{"formula": "O dangling bond (backed by one Si) with added H near the interface of SiO2 on Si(001) (model 4)", "case": "distance from interface 2 into the amorphous SiO2: 3.1 Å", "xc": "hybrid DFT (HSE06)", "remark": "one site in one model; a lower structure may be missing; this method missed its lab check", "binding energy (positive if bound) relative to interstitial H 4.5 Å into the amorphous SiO2 (Fermi level at the VBM of Si) [eV]": 2.82, "binding energy (positive if bound) relative to interstitial H 4.5 Å into the amorphous SiO2 (Fermi level at mid-gap of Si) [eV]": 2.82, "binding energy (positive if bound) relative to interstitial H 4.5 Å into the amorphous SiO2 (Fermi level at the CBM of Si) [eV]": 2.62}